DFT results

β-Si3N4(0001) functionalized with NH2 at 6.0/nm² and NH at 6.0/nm², band of the antisymmetric N-H stretch of NH2 bonded to Si (one mode per cell) at the reacting site after the step N-H* + HfBr4 → N-HfBr3* + HBr, 1.5 nm² cell | r²SCAN+rVV10 (remark: not checked against measurements; the product may have lower forms) | I_IR per cell (E ⊥ surface) 1.4 km/mol
bare α-Al2O3(0001), band of the symmetric C-H stretch of CH3 bonded to Si (2 modes per cell) at the reacting site after the step SiMe2(NMe2)2 → SiMe2(NMe2)* + NMe2*, 1.4 nm² cell | r²SCAN+rVV10 (remark: not checked against measurements; other bonds also changed, which the equation doesn't show; the product may have lower forms) | I_IR per cell (E ⊥ surface) 11 km/mol
a-SiO2 (4.1 OH/nm²), band of the torsion of OH bonded to Si (one mode per cell) at the reacting site before the step O-H* + SiMe3(OEt) → O-SiMe2(OEt)* + CH4, 1.5 nm² cell | rev-vdW-DF2 (remark: not checked against measurements; one small patch, and a learned potential made the glass; less sure, as it couples to atoms that were held) | I_IR per cell (E ⊥ surface) 18 km/mol
OH/H-terminated Si(100)-(2×1) (one of each per dimer, all OH on the same side of the dimer row), band of the N-C stretch of CH2 bonded to C and N (mixed with the C-C stretch of CH3 bonded to C; the lower in wavenumber of 2 such; one mode per cell) at the reacting site after the step O-H* + Hf(NEtMe)4 → O-Hf(NEtMe)3* + HNEtMe, 1.2 nm² cell | r²SCAN+rVV10 (remark: not checked against measurements; the product may have lower forms) | I_IR per cell (E ⊥ surface) 1.2 km/mol
a-InGaZnO4 (6.9 OH/nm²), band of the Ga-F stretch of F bonded to Ga and W (mixed with the W-O stretch of OH bonded to Ga and W; one mode per cell) at the reacting site before the step O-WF5* + H2O → O-WF4(OH)* + HF (earlier: WF6 binds at O-H and loses F as HF), 1.2 nm² cell | rev-vdW-DF2 (remark: not checked against measurements; one small patch, and a learned potential made the glass) | I_IR per cell (E ⊥ surface) 6.9 km/mol
clean Rh(111) surface, band of the umbrella of CH3 bonded to two Rh (one mode per cell) at the reacting site after the step OMe* → O* + CH3* (earlier: OMe is adsorbed alone), 1.0 nm² cell | r²SCAN+rVV10 (remark: not checked against measurements; the product may have lower forms) | I_IR per cell (E ⊥ surface) 3.2 km/mol
bare Mo(110), band of the symmetric stretch of H bonded to B and Mo (mixed with the antisymmetric stretch of H bonded to B and Mo; the 2nd highest in wavenumber of 3 such; one mode per cell) at the reacting site after the step BH3 → BH2* + H*, 1.1 nm² cell | rev-vdW-DF2 (remark: not checked against measurements; the product may have lower forms) | I_IR per cell (E ⊥ surface) 0.0 km/mol
clean Ru(0001) surface, band of the C-O stretch of O bonded to C and Ru (mixed with the C-C stretch of CH bonded to two C and Ru; the lower in wavenumber of 2 such; one mode per cell) at the reacting site after the step Cu(acac)2 → Cu(acac)* + acac*, 1.0 nm² cell | r²SCAN+rVV10 (remark: not checked against measurements; the product may have lower forms) | I_IR per cell (E ⊥ surface) 2.6 km/mol
bare m-HfO2(-111), band of the symmetric C-H stretch of CH3 bonded to Si (the lower in wavenumber of 2 such; one mode per cell) at the reacting site after the step SiMe3Cl → SiMe3* + Cl*, 1.3 nm² cell | rev-vdW-DF2 (remark: not checked against measurements; the product may have lower forms) | I_IR per cell (E ⊥ surface) 1.8 km/mol
clean W(110) surface, band of the symmetric Ru-C stretch of CH bonded to two C and Ru (mixed with the symmetric W-Ru stretch of Ru bonded to five C and four W; one mode per cell) at the reacting site after the step RuCp2 → Ru(C5H5)* + C5H5*, 1.1 nm² cell | r²SCAN+rVV10 (remark: not checked against measurements; the product may have lower forms) | I_IR per cell (E ⊥ surface) 0.3 km/mol
Ge(100)-(2×1)-H phase with all dimers doubly occupied as H–Ge–Ge–H, band of the rock of CH3 bonded to N (the highest in wavenumber of 3 such; one mode per cell) at the reacting site after the step Ge-H* + SiMe3(NMe2) → Ge-NMe2* + SiHMe3, 1.3 nm² cell | rev-vdW-DF2 (remark: not checked against measurements; the product may have lower forms) | I_IR per cell (E ⊥ surface) 0.9 km/mol
hydroxyl-covered monoclinic ZrO2(-111) with 4.5 bridged OH groups per nm², band of the antisymmetric Si-C stretch of CH3 bonded to Si (mixed with the rock of CH3 bonded to Si; 2 modes per cell) at the reacting site after the step O-H* + SiMe3(NMe2) → O-SiMe3* + HNMe2, 1.3 nm² cell | r²SCAN+rVV10 (remark: not checked against measurements; the product may have lower forms) | I_IR per cell (E ⊥ surface) 0.2 km/mol